Crystal  Space group  Case  Method  Remark  Result
4H-SiC  -  Mg–B complex (MgSi–BSi), 4H polytype, charge 0, spin 3/2, on the quasi-cubic site of Si and the quasi-cubic site of Si, about C1 symmetry, nucleus: Si with 4 C at 1.85 to 1.88 Å, 5.08 Å from the atom with the most spin  HSE06  the ground state is unsure  net spin within the atom's Voronoi cell 0.001 electrons; s-orbital spin population in the atom's PAW sphere -0.003 electrons; N_p↑ − N_p↓ in the atom's PAW sphere -0.005 electrons; d contribution to the site's PAW-sphere spin magnetisation 0.009 electrons
pre-reactive complex for the protonolysis reaction Ti(OH)2I2 + H2O → Ti(OH)3I + HI in the gas phase  -  singlet  ωB97X-D3(BJ)  -  distance between the Ti and I atoms whose bond is broken in the reaction 2.63 Å; titanium-iodine bond order from Mayer analysis for the bond that the reaction breaks 0.96; distance between the H and O atoms whose bond is broken in the reaction 0.97 Å; hydrogen-oxygen bond order from Mayer analysis for the bond that the reaction breaks 0.94; Ti-O bond distance (bond that forms during the reaction) 2.24 Å; Ti-O Mayer bond order (bond formed by the reaction) 0.38
H-terminated Si(111) (one H per surface Si atom)  -  etch step (*Si)3SiH + OH(g) → (*Si)3Si• + H2O(g) (OH• taking H), 1.15 nm² cell  RPBE//r²SCAN+rVV10  not checked against measurements  reaction energy from separated reactants to separated products -1.86 eV; ΔE (separated reactants → adsorbed products) -1.84 eV; desorption energy of the gas-phase product -0.02 eV
bond-breaking step (CH3)3CNH2* → CH3C(CH2)(CH3)NH2* + H* on oxygen-precovered molybdenum (110), 10.7 O nm⁻²  -  1.12 nm² cell  RPBE//rev-vdW-DF2  the layer has a lower arrangement that the search missed; the layer rearranges into a higher form than its reference, and a lower one may exist; any barrier to entering the layer is left out  E_TS − E(gas-phase reactant) 1.02 eV
wurtzite ZnS containing 50 at.% magnesium relative to total cations  -  stress-free, one quasi-random Zn24Mg24S48 cell  HSE06 on r²SCAN+rVV10 geometries  this method missed its lab check  calculated band gap E_g (counting any defect levels) 3.96 eV
lone Al adatom on stepped Pd(111) at the B step (triangular microfacet)  -  -  transition-state theory on RPBE with PBEsol's prefactor  the same calculation in r2SCAN+rVV10 missed its lab check on barriers; the adatom is metastable, as it's lower once it enters or rearranges the surface; the slab's magnetism may be an artefact; the prefactor is assumed, and may be tenfold off; only a scale, as the barrier is under 3 kT  rate constant k(25 °C) per path for descent of the step by the exchange mechanism 2.8e+11 s⁻¹; rate constant k(100 °C) per path for descent of the step by the exchange mechanism 4.8e+11 s⁻¹; rate constant k(250 °C) per path for descent of the step by the exchange mechanism 8.9e+11 s⁻¹; rate constant k(400 °C) per path for descent of the step by the exchange mechanism 1.3e+12 s⁻¹
As DB with one Al, one Ga and one In back bond near the Al2O3/As-terminated In0.5Ga0.5As(001) interface  -  1.1 Å into the In0.5Ga0.5As from interface 1, the upper As-terminated (001) face of In0.5Ga0.5As against Al2O3, total charge 0, reaction: As-H + H′2 → As-H′ + HH′  RPBE + transition-state theory with a kT/h prefactor  one path at one site in one model; an end point may not be fully relaxed; more than one step, with one saddle converged; not checked against measurements  log10 k_f (k_f in s⁻¹, ZPE-corrected) at 125 °C 7.3; log10 k_f (k_f in s⁻¹, ZPE-corrected) at 400 °C 9.8
Zr2Al2O7 glass  -  one Kr atom, at one cell's lowest site, centred 2.19 Å from the nearest atom of the undisturbed glass, closest contact Kr to O 2.61 Å, at rest  r²SCAN+rVV10  a learned potential made the glass; bonds of the glass change  q_Bader(Kr) 0.00 e; largest single-atom displacement of the glass network 0.84 Å; glass-network distortion energy ΔE_dist 0.71 eV
CO on amorphous Ta2O5 with 4.7 OH/nm²  -  coverage 0.79 per nm², intact  r²SCAN+rVV10  one small patch, and a learned potential made the glass; the surface is metastable, as it has a lower form  E_def,surf 0.10 eV; deformation energy of the adsorbate 0.00 eV; interaction energy of the deformed adsorbate and surface -0.50 eV; E_c^nl contribution to E_ads -0.13 eV; ΔZPE_ads 0.05 eV; highest harmonic vibrational frequency of the adsorbate 2215 1/cm
pristine Cu(100)  -  surface Cu atom (bonded to 8 Cu, and to O of the adsorbate; 0.1 Å above the adsorbate-free surface's top heavy atom; one of 4 alike) beside intact adsorbed O2, coverage 0.99 per nm²  r²SCAN+rVV10  -  minimum Cu–Cu bond length 2.47 Å; maximum Cu–Cu bond length 2.65 Å; surface–adsorbate Cu–O bond length 1.94 Å
amorphous indium-gallium oxide (2:1 In:Ga)  -  Ga atom (neighbours O at 1.87, 1.88 and 1.91 Å; H at 1.55 Å; nearest metal Ga at 3.17 Å; 1.56 Å from the defect) at an O vacancy holding one H (charge +1; as H on metal; the missing O was bonded to 2 In and 2 Ga; nearest metals Ga at 1.8 Å, Ga at 2.6 Å, In at 2.7 Å, Ga at 3.5 Å and Ga at 3.5 Å)  r2SCAN  such values missed their lab check; a learned potential made the glass; includes a lasting rearrangement of the glass  ⁷¹Ga C_Q -24.2 MHz; quadrupolar asymmetry parameter η_Q 0.71
alpha-Al2O3  R-3c, rhombohedral  Hf–C complex (HfAl–CO), in its lowest form at each charge  r2SCAN  not checked against measurements  lowest principal value of the elastic dipole tensor for q = -1, E_F = E_VBM (positive = expansive) 18.1 eV; middle eigenvalue of the elastic dipole tensor, charge state -1, E_F at the valence band maximum (positive for lattice expansion) 31.6 eV; maximum principal elastic dipole, charge -1, E_F − E_VBM = 0 (positive for expansion) 33.5 eV
clean (110)-oriented InAs surface  -  F atom (in F5W; bonded to W; F-W 1.89 Å) of the adsorbed product of the step WF6 → WF5* + F*, coverage 0.64 per nm²  r²SCAN ΔSCF on r²SCAN+rVV10 geometries  not checked against measurements; the product may have lower forms  F 1s CLS in the initial-state approximation, relative to F bonded to W in isolated WF6 molecules -1.69 eV
zinc blende CdTe  -  H–Na complex (H_i–Na_Cd), in its lowest form at each charge  DD-r²SCAN  not checked against measurements  relaxation volume in charge state 0 8.6 Å³; strain derivative of the formation energy in charge state 0 under tensile biaxial strain in the (001) plane -15 meV/%; lowest slope of formation energy vs. tensile strain among defect orientations, uniaxial stress along [110], charge 0 -21 meV/%; strain derivative of the defect formation energy for uniaxial stress along [110] (tensile strain positive), charge state 0, maximum over defect orientations 6 meV/%
amorphous Ga-Zn oxide (Ga:Zn = 1:2)  -  O atom (neighbours Ga at 1.89 Å (which has 4 O), Ga at 1.90 Å (4 O), Zn at 2.07 Å (4 O)), defect-free, quenched sample 7  LAK ΔSCF on r²SCAN geometries  not checked against measurements; a learned potential made the glass  O 1s XPS binding energy shift vs. the mean over O atoms in the defect-free film 0.29 eV
missing O atom near the interface of amorphous La2O3 with amorphous SiO2  -  1.2 Å into the amorphous SiO2 from interface 1, total charge +1, reaction: Si-H-Si → Si-Si + H on a nearby anion  r²SCAN + transition-state theory with a kT/h prefactor  one path at one site in one model; an end point may not be fully relaxed; the path dips below its end; the products have a lower arrangement; not checked against measurements  log10 k_r (s⁻¹, ZPE-corrected, T = 125 °C) -6.9; log10 k_r (s⁻¹, ZPE-corrected, T = 400 °C) 1.4
Ir(CH2CHCHCH2)* → Ir(CH2CHCHCH)* + H* on Ir(100)  -  -  rev-vdW-DF2  this method missed its lab check  activation energy (E_a) relative to the adsorbed reactant state 0.45 eV
initially clean Ag(111) after adsorption of 6.9 F atoms per nm²  -  reaction HF(g) → F(surface) + 1/2 H2(g), 0.86 nm² cell  r²SCAN+rVV10  this method missed its lab check  coverage-averaged reaction energy, 0 → this coverage 0.06 eV
p(2×1)-O/W(110) (0.5 ML, threefold hollow)  -  C atom (in C2H6In; bonded to 3 H and In; one of 2 alike) of the adsorbed product of the step InMe3 → InMe2* + Me*, coverage 0.88 per nm²  PBEsol ΔSCF on r²SCAN+rVV10 geometries  its lab check passed, but had no case like this; the product may have lower forms  C 1s binding energy (referenced to the Fermi level, calibrated to one measured line) 283.26 eV
ligand redistribution Nb(CH3)3F2(g) + Al(CH3)3(g) → Nb(CH3)4F(g) + Al(CH3)2F(g)  -  -  PW6B95-D3(BJ)//ωB97X-D3(BJ)  not checked against measurements  enthalpy of reaction at 298 K 31.3 kJ/mol
m-ZrO2  -  Cl–C complex (ClO–CO), in its lowest form at each charge  HSE06  not checked against measurements  ΔV_rel (q = -2, E_F = E_V) 11.3 Å³; charge-state -2 relaxation volume, Fermi level pinned to the conduction band edge 12.5 Å³
clean (10-10) surface of AlN  -  reaction N2H4(g) → N2H3* + H* (dissociative adsorption; N2H3 goes to the Al atom and H to the N atom) at two top atoms that face each other across a trough (bare Al and bare N), 1.23 nm² cell  HSE06-D3(BJ)//r²SCAN+rVV10  r2SCAN+rVV10 missed its lab check on barriers  E(TS) − E(adsorbed reactants) 0.09 eV; ΔE_TS (vs. separated reactants) -2.61 eV; reverse activation barrier E_a,r 0.71 eV
the reaction SiH2Br* → SiH2* + Br* on Si-terminated HfSi(210) (axes b < c < a)  -  -  RPBE//rev-vdW-DF2  not checked against measurements  reaction energy for separately adsorbed reactants and products -0.41 eV
gas-phase protolysis ScCp2Cl + CH3OH → Sc(CH3O)Cp2 + HCl  -  -  PBE0-D3(BJ)//ωB97X-D3(BJ)  the same calculation in ωB97M-V missed its lab check on transition metals' reaction enthalpies  enthalpy of reaction at 298 K 56.0 kJ/mol
orthorhombic Si2CN4  Aea2, orthorhombic  Cu substituting for Si (CuSi)  HSE06  this method missed its lab check  most positive stable charge 2 e
In2O3 in the amorphous phase  -  O atom (bonded to 4 In; 3.50 Å from the defect) at an O vacancy with one H 3.8 Å away (charge -1; as H on metal; the missing O was bonded to 3 In; the metals nearest to the vacant site are In at 1.8 Å, In at 1.9 Å, In at 2.2 Å, In at 3.5 Å and In at 3.5 Å)  r2SCAN  not checked against measurements; a learned potential made the glass; it may ionize in a larger cell; metals trap two of the electrons, and in HSE06 such forms are almost never as stable as charge +1; without the cell's charged background, about 0.2 eV higher per unit of positive charge; with the core hole its sign may differ  initial-state O 1s core-level binding energy shift relative to the O average in the defect-free film 0.22 eV; defect-induced initial-state shift in the O 1s binding energy of the same atom 0.02 eV
reaction Co(cyclo[C(CHCH3)CHCHCHCH])(EtCp)* → Co(EtCp)* + cyclo[C(CHCH3)CHCHCHCH]* on Co(0001)  -  -  rev-vdW-DF2  this method missed its lab check; an adsorbate's ring lies on the surface, and has nearly left its metal  activation energy (E_a) relative to the adsorbed reactant state 1.04 eV
SiO2 on the polar faces of 4H-SiC (model 4)  -  C atom (bonded to 1 H at 1.07 Å and 3 Si at 1.82 to 1.85 Å; bonded to the added H; 1.5 Å into the 4H-SiC from the interface at the Si face (0001) of 4H-SiC) at a regular C-C bond with added 2 H (charge 0; 0.6 Å into the 4H-SiC from the interface at the Si face (0001) of 4H-SiC) in a stack  PBEsol ΔSCF on HSE06 geometries  atoms' shifts narrowly missed their lab check; one small model of the interface; the named bond stays whole, and another breaks  change in the same atom's C 1s binding energy on introducing the defect -0.96 eV; ΔE_B^initial(C 1s) vs. the same atom without the defect -1.32 eV; final-state relaxation contribution to the C 1s BE shift vs. the same atom with no defect 0.36 eV
SiO2(101) (α-cristobalite, 4.9 single silanols/nm²)  -  band of the O-H stretch of weakly hydrogen-bonded OH bonded to Si (the higher in wavenumber of 2 such; 2 modes per cell) at the reacting site before the step O-H* + Si(nPr)(OMe)3 → O-Si(OMe)3* + C3H8, 1.6 nm² cell  r²SCAN+rVV10  such values missed their lab check in r2SCAN+rVV10; rough for a hydrogen-bonded group  anharmonicity-corrected wavenumber (Morse model) 3582 1/cm
cubic C  Fd-3m, cubic  H–Ge complex (H_i–Ge_C), net spin 0 μB at charge +1 and 1 μB at charge 0  r2SCAN  it has rearranged away from the named sites; the pair isn't bound at some charges  total mass-weighted distortion ΔQ (+1/0) 0.62 amu^½ Å; largest single-atom relaxation between charge states +1 and 0 0.29 Å
aqueous oxidation of the Si-P bond of SiH2(OH)-PH2 (a cluster model of phosphorus-doped silicon) by H2O2 with F⁻  -  3 further explicit waters, etchant at 1 mol/L, its parts already together, multistep oxidation  DLPNO-CCSD(T)/CBS//B3LYP-D4 plus ωB97M-V/SMD solvation  this method missed its lab check  Gibbs energy of activation at 25 °C taken as the largest increase from the reactants or any preceding minimum 69.2 kJ/mol; log10 of the pseudo-first-order Eyring rate constant per bond in s⁻¹ at 25 °C and 1 mol/L preassociated etchant 0.7
TiCl4 adsorbed on Al-terminated γ-TiAl(110) precovered with 8.8 H per nm²  -  1.37 nm² cell  RPBE//rev-vdW-DF2  the same calculation in rev-vdW-DF2 missed its lab check on clean surfaces  ΔE_ads (negative for stable adsorption) -1.42 eV; coverage-induced change in adsorption energy from the clean surface (positive if weaker) -0.15 eV